Crystal  Case  Functional  Remark  Zn 2p core-electron binding energy shift ΔCEBE referenced to defect-free bulk (initial-state model, mean of 4 atoms at a distance of 2.4 Å from the defect centre) [eV]  Se 3d core-electron binding energy shift ΔCEBE referenced to defect-free bulk (initial-state model, mean of 11 atoms at a distance of 4.0 Å from the defect centre) [eV]
cubic zinc(II) selenide  arsenic replacing selenium, charge state -1  r²SCAN  such values missed their lab check, which had only other elements  -0.67  -0.39